Calculated properties

ordered Ba0.5Sr0.5Si2 (space group No. 191) by DFT (r2SCAN) → formation energy -0.37 eV atom⁻¹
Ba2IrCuZn4 (space group No. 38) by DFT (r2SCAN) → formation energy -0.26 eV atom⁻¹
Pb2CuO2Cl2 (space group I4/mmm) by GAM (remark: doubtful: it includes the strain energy of another functional's geometry) → formation energy -0.84 eV atom⁻¹
Cu2BiAlSe4 (space group No. 121) by N12 → formation energy -0.33 eV atom⁻¹
CoCuNi4Al8 (space group No. 10) by DFT (PBEsol) → formation energy -0.55 eV atom⁻¹
ordered FeSn0.8Si0.2 (space group No. 123) by BEEF-vdW (remark: doubtful: it includes the strain energy of another functional's geometry) → formation energy 0.27 eV atom⁻¹
Ba3Ni2O6 (space group I4/mmm) by DFT (r2SCAN) → formation energy -2.09 eV atom⁻¹
CaCu4P2 (space group No. 136) by DFT (PBEsol) → formation energy -0.50 eV atom⁻¹
CsCdGaP2 (space group No. 12) by WC (remark: doubtful: it includes the strain energy of another functional's geometry) → formation energy -0.34 eV atom⁻¹
Mg3Cd2ZnSe6 (space group No. 115) by BEEF-vdW → formation energy -0.96 eV atom⁻¹
Sr2S3 (space group No. 2) by optB88-vdW → formation energy -1.87 eV atom⁻¹
Fe2PtAl3 (space group No. 123) by vdW-DF2 (remark: doubtful: it includes the strain energy of another functional's geometry) → formation energy -0.45 eV atom⁻¹
Ti2NbCrC3 (space group No. 8) by TM (remark: doubtful: it includes the strain energy of another functional's geometry) → formation energy -0.65 eV atom⁻¹
Ba8Cu3Au3Zn2 (space group P1) by r2SCAN+SOC (remark: doubtful: it includes the strain energy of another functional's geometry) → formation energy -0.33 eV atom⁻¹
Pd5Ag2Sb (space group No. 139) by DFT (r2SCAN) → formation energy -0.25 eV atom⁻¹
MgIn2Ga (space group No. 119) by DFT (r2SCAN) → formation energy -0.02 eV atom⁻¹
ZnV2S6 (space group C2/m) by r2SCAN+D3(BJ) (remark: doubtful: it includes the strain energy of another functional's geometry) → formation energy -0.77 eV atom⁻¹
Tl2Bi2Se5 (space group No. 164) by hybrid DFT (HSE06) (remark: doubtful: it includes the strain energy of another functional's geometry) → formation energy -0.31 eV atom⁻¹
Li2CdSiS2Se2 (space group No. 9) by MS2 (remark: doubtful: it includes the strain energy of another functional's geometry) → formation energy -0.95 eV atom⁻¹
Lu3TlC (space group No. 221) by DFT (PBEsol) → formation energy -0.55 eV atom⁻¹
Mn7Ru (space group No. 229) by DFT (PBEsol) → formation energy 0.16 eV atom⁻¹
TiNb6Au (space group Amm2) by PET-MAD-S 1.6 (machine-learned potential) → formation energy -0.09 eV atom⁻¹
TiNiGe (space group No. 129) by MS-PBEl (remark: doubtful: it includes the strain energy of another functional's geometry) → formation energy -0.69 eV atom⁻¹
Zr2TiMoS8 (space group No. 164) by HSE06+D3(BJ) (remark: doubtful: it includes the strain energy of another functional's geometry) → formation energy -1.39 eV atom⁻¹
Pd5Ag (space group No. 123) by PET-OMAD-S (machine-learned potential) → formation energy 0.00 eV atom⁻¹
CuScSnSe4 (space group No. 74) by PET-OMat-S (machine-learned potential) → formation energy -0.78 eV atom⁻¹
Hf4WSe5Te5 (space group P3m1) by r2SCAN+rVV10 → formation energy -0.99 eV atom⁻¹
ordered In0.5Ga0.5Se (space group No. 123) by revTPSS (remark: doubtful: it includes the strain energy of another functional's geometry) → formation energy -0.39 eV atom⁻¹
Sr2HFBr2 (space group P-4m2) by DFT (r2SCAN) → formation energy -2.56 eV atom⁻¹
VNi2Se6 (space group No. 12) by r2SCAN+rVV10 → formation energy -0.46 eV atom⁻¹
C14H12N2O4 (space group No. 2) by DFT (LDA) (remark: doubtful: it includes the strain energy of another functional's geometry) → formation energy -0.29 eV atom⁻¹
Zr2WTi2C5 (space group No. 166), ordered, space group R-3m, 25% unlike pairs by hybrid DFT (HSE06) (remark: doubtful: it includes the strain energy of another functional's geometry) → formation energy -0.77 eV atom⁻¹